With HISS+SOC, we obtain for Cs2SeF4Cl2(1 0 1) surface [I4/m] (17.4 Å film) an ionization potential of 7.07 eV.
With DFT (PBEsol), we obtain for Cd5Se4Te(1 0 0) surface [I-4] (9.7 Å film) an ionization potential of 5.48 eV.
Calculations on the (010) surface of Pb3SnSSe3 [Cm] (10.6 Å film) with DFT (PBEsol) yield an ionization potential of 4.42 eV.
Calculations on the (0 1 0) face of In2AlAs3 (indium aluminum arsenide) [Imm2] (12.6 Å film) with HSE06@PBE yield an ionization potential of 5.27 eV.